First-principles data

Crystal	Space group	System	Method	Remark	Result
BC8 silicon	-	tungsten on a lattice site, 1 in 64	SCAN+rVV10	-	calculated HOMO-LUMO energy gap ΔE_HL 0.000 eV
beta-mercury sulfide	-	substitutional bismuth on the mercury site, 1 in 16	DFT (LDA)	-	calculated HOMO-LUMO energy gap ΔE_HL 0.000 eV
In6GaAs7	Cm	-	DFT-r2SCAN	-	calculated HOMO-LUMO energy gap ΔE_HL 0.035 eV
AlSc6N7	I4/mmm, no. 139	-	DFT-PBEsol	-	calculated HOMO-LUMO energy gap ΔE_HL 0.000 eV
PbCdO3	R-3, no. 148	substitutional nitrogen on the oxygen site, 1 in 18	r2SCAN+rVV10	-	calculated HOMO-LUMO energy gap ΔE_HL 0.000 eV
SrTeO3 (strontium tellurite)	P21/c, no. 14	substitutional gallium on the tellurium site, 1 in 8	DD-r2SCANH	-	calculated HOMO-LUMO energy gap ΔE_HL 3.415 eV; total magnetization of the cell 1 μ_B; largest on-site spin moment 0.242 μ_B
PtLaSb	P63/mmc, no. 194	substitutional cadmium on the antimony site, 1 in 8	DFT-HSE06	-	calculated HOMO-LUMO energy gap ΔE_HL 0.000 eV
AlNbO4 (aluminum niobate)	C2/c, no. 15	neutral missing niobium atom, 24-atom cell	HSE12s	-	calculated HOMO-LUMO energy gap ΔE_HL 1.087 eV; total magnetization of the cell 5 μ_B; largest on-site spin moment 0.900 μ_B
In8Te4Se3S	Pm, no. 6	neutral missing tellurium atom (site 1 of 4), 32-atom cell	DFT (LDA)	-	calculated HOMO-LUMO energy gap ΔE_HL 0.138 eV
SnCdAg2Se4	Pm, no. 6	substitutional aluminum on the cadmium site, 1 in 4	vdW-DF2	-	calculated HOMO-LUMO energy gap ΔE_HL 0.000 eV
AgNCO	P21/m	neutral C-on-N antisite, 32-atom cell	DD-r2SCANH	-	calculated HOMO-LUMO energy gap ΔE_HL 2.428 eV; total magnetization of the cell 1 μ_B; largest on-site spin moment 0.207 μ_B
Al3GaIn2P6	P3m1, no. 156	neutral missing phosphorus atom (site 1 of 6), 36-atom cell	MGGAC	-	calculated HOMO-LUMO energy gap ΔE_HL 0.000 eV
AlGa3N2P2	P1, no. 1	neutral missing nitrogen atom (site 3 of 4), 32-atom cell	DFT-r2SCAN	-	calculated HOMO-LUMO energy gap ΔE_HL 0.000 eV
Cd6Pb2Se5Te3	P1, no. 1	neutral antisite cadmium on the tellurium sublattice (site 3 of 3), 32-atom cell	DFT-PBEsol	-	calculated HOMO-LUMO energy gap ΔE_HL 0.121 eV
VZnSc2O6	P1, no. 1	substitutional nitrogen on the oxygen site (site 3 of 6), 1 in 18	vdW-DF-C09	-	calculated HOMO-LUMO energy gap ΔE_HL 0.130 eV
B5N3PAs	Imm2, no. 44	substitutional silicon on the phosphorus site, 1 in 5	DFT-HSE06	-	calculated HOMO-LUMO energy gap ΔE_HL 0.000 eV
ordered Sn0.25Ge0.375Si0.375	Amm2, no. 38	substitutional arsenic on the tin site, 1 in 8	DFT-PBEsol	-	calculated HOMO-LUMO energy gap ΔE_HL 0.000 eV
Al3GaN3P	Amm2, no. 38	neutral antisite aluminum on the gallium sublattice, 64-atom cell	BEEF-vdW	-	calculated HOMO-LUMO energy gap ΔE_HL 0.000 eV
Sn6Rh6SbS5	P1, no. 1	far pair	DFT-HSE06	-	calculated HOMO-LUMO energy gap ΔE_HL 0.000 eV
Cd7Se6Te	R3m, no. 160	neutral missing cadmium atom (site 7 of 7), 42-atom cell	DFT-PBEsol	-	calculated HOMO-LUMO energy gap ΔE_HL 0.000 eV
Al2In4N5P	P3m1, no. 156	-	GAM	-	calculated HOMO-LUMO energy gap ΔE_HL 0.000 eV
Mg2Si	Fm-3m	Ir substituting for Mg, 1 in 32	DFT-r2SCAN	doubtful: the moment doesn't fit the electron count, so bands are partly filled on this k-mesh	calculated HOMO-LUMO energy gap ΔE_HL 0.000 eV
ZnCd2MgTe4	Pm, no. 6	substitutional aluminum on the zinc site, 1 in 4	B3LYP	-	calculated HOMO-LUMO energy gap ΔE_HL 0.000 eV
ordered Sn0.1875Ge0.1875Si0.625	Cm, no. 8	-	r2SCAN+rVV10	-	calculated HOMO-LUMO energy gap ΔE_HL 0.165 eV